HISS predicts that an O vacancy with added N near the interface of amorphous Al2O3 on amorphous SiO2 (0.6 Å into the amorphous Al2O3 from interface 1) (remark: one site in one model; a lower structure may be missing; an unsure charge correction; not checked against measurements) has an E_bind of N (isolated-atom reference, positive = stable against loss of the atom), same charge +2 with and without the atom of 2.27 eV and an Eb(N) at EF = EV of a-Al2O3 (vs. free N atom, Eb > 0 means bound) of 2.27 eV. HISS gives an O vacancy with added N near the interface of monoclinic HfO2(001) on amorphous SiO2 (0.2 Å into the monoclinic HfO2 from interface 1) (remark: one site in one model; the defect moves or rebonds away from this site; includes a wider rearrangement of the stack; not checked against measurements) an E_bind of N (isolated-atom reference, positive = stable against loss of the atom), same charge +2 with and without the atom of 1.17 eV and a binding energy (positive if bound) relative to a free N atom (Fermi level at the VBM of monoclinic HfO2) of 2.94 eV. r²SCAN gives an O vacancy with added N near the interface of amorphous Al2O3 on amorphous InGa3Zn2O8 (2.6 Å into the amorphous InGa3Zn2O8 from interface 1) (remark: one site in one model; not checked against measurements) an E_bind of N (isolated-atom reference, positive = stable against loss of the atom), same charge +1 with and without the atom of 4.51 eV and an E_bind of N (isolated-atom reference, positive = stable against loss of the atom), same charge 0 with and without the atom of 3.99 eV. r²SCAN gives an O vacancy with added N near the interface of amorphous Al2O3 on amorphous InGaZnO4 (0.6 Å into the amorphous Al2O3 from interface 1) (remark: one site in one model; a lower structure may be missing; includes a wider rearrangement of the stack; not checked against measurements) an E_bind of N (isolated-atom reference, positive = stable against loss of the atom), same charge +2 with and without the atom of 1.13 eV and an energy required to remove the N atom to a free atom, with the Fermi level at midgap of amorphous InGaZnO4 of 1.13 eV. HISS predicts that an O vacancy with added N near the interface of amorphous HfO2 on amorphous InGa3Zn2O8 (6.3 Å into the amorphous InGa3Zn2O8 from interface 1) (remark: one site in one model; a nearby site is lower; a lower state of another sort isn't counted; a lower structure may be missing; not checked against measurements) has an Eb(N) at EF = EV of a-InGa3Zn2O8 (vs. free N atom, Eb > 0 means bound) of 1.01 eV and an energy required to remove the N atom to a free atom, with the Fermi level at midgap of amorphous InGa3Zn2O8 of 2.91 eV. r²SCAN gives an O vacancy with added N near the interface of amorphous SiO2 on amorphous InGaZnO4 (3.3 Å into the amorphous InGaZnO4 from interface 1) (remark: one site in one model; includes a wider rearrangement of the stack; not checked against measurements) an E_bind of N (isolated-atom reference, positive = stable against loss of the atom), same charge 0 with and without the atom of 3.64 eV. HISS predicts that an O vacancy–N complex near the amorphous Al2O3/bixbyite In2O3(001) interface (5.2 Å into the amorphous Al2O3 from interface 1) (remark: one site in one model; a nearby site is lower; a lower state of another sort isn't counted; a lower structure may be missing; the passivant doesn't stay bonded at the defect; includes a wider rearrangement of the stack; not checked against measurements) has an energy needed to detach the bound N as a free atom when EF lies at the bixbyite In2O3 valence band maximum (VBM) of 9.94 eV and a binding energy relative to an isolated N atom with the Fermi level at midgap of bixbyite In2O3 (positive = bound) of 6.40 eV. HISS predicts that missing O atom with N added, near the boundary of amorphous Al2O3 on amorphous In3GaZn2O8 (0.4 Å into the amorphous In3GaZn2O8 from interface 1) (remark: one site in one model; not checked against measurements) has an E_bind of N (isolated-atom reference, positive = stable against loss of the atom), same charge +1 with and without the atom of 2.98 eV and an E_bind of N (isolated-atom reference, positive = stable against loss of the atom), same charge 0 with and without the atom of 3.83 eV. HSE06 predicts that missing O atom with N added, near the boundary of amorphous Al2O3 on amorphous InGaZn4O7 (0.1 Å into the amorphous Al2O3 from interface 1) (remark: one site in one model; a nearby site is lower; a lower state of another sort isn't counted; a lower structure may be missing; not checked against measurements) has a N binding energy with EF at the conduction band edge of a-InGaZn4O7 (free-atom reference, positive = bound) of 5.32 eV.